Computed values

Ta3Ti3WIr5 [Cmm2] (at 5 GPa) was studied in HSE06 hybrid DFT, where its density of states N(E) averaged over approximately EF ± 0.4 eV equals 0.404 states/eV per atom.

Sr4Cd3Ga [Pmm2] was studied in GGA-PBEsol, where its lowest zone-centre optic mode frequency (negative when imaginary) equals 33.31 cm-1.

In3B2As5 [Imm2] was studied in r2SCAN meta-GGA, where its theoretical E_gap equals 0.2 eV.

NaZnF3 [R3c] was studied in GGA-PBEsol, where its lowest zone-centre optic mode frequency (negative when imaginary) equals 112.8 cm-1.

Within r2SCAN meta-GGA, Ni7Au2 [P-62m] is found to have an enthalpy of formation of 0.2 eV per atom.

Measurements on Na2O (Fm-3m) find a formation enthalpy of -99 kcal/mol, or -1.43 eV/atom (298 K). Within r2SCAN meta-GGA, Na2O [P42/mnm] is found to have an enthalpy of formation of -1.3 eV per atom.

NiAl4 [I4/m] (+2.4% biaxial strain in the (001) plane) was studied in r2SCAN meta-GGA, where its density of states N(E) averaged over approximately EF ± 0.2 eV equals 0.405 states/eV per atom, its E_strain equals 8.612 meV/atom and its mean in-plane stress σ∥ (positive = tensile) equals 3.710 GPa.

Within MACE-MPA-0 (machine-learned potential), Mn7InN2 [P4/mmm] is found to have a lowest zone-centre optic mode frequency (negative when imaginary) of 92.57 cm-1.

Within r2SCAN meta-GGA, KS [Fm-3m] is found to have a volume of 33 Å3/atom.

LaZnAlGaGe [P4mm] was studied in v2-sregTM, where its density of states N(E) averaged over approximately EF ± 0.4 eV equals 0.438 states/eV per atom.

Within HSE12s, Zr3Bi2Sb [Cmcm] is found to have a theoretical E_gap of 0.0 eV.

Within rev-vdW-DF2, O [Cmcm] is found to have a median energy of optical excitations of 2.134 eV.